Calculated properties

a free-standing (01-12) film of 8 cation layers cut from α (corundum, R-3c) Al2O3, indexed on a 4.8 × 4.8 × 13.0 Å cell, with 3 H2O taken up on each face per 24 Å² cell | r²SCAN+rVV10 (remark: not checked against measurements) | energy relative to the bulk α (corundum, R-3c) phase and free H2O at 0 K -128.5 meV per cation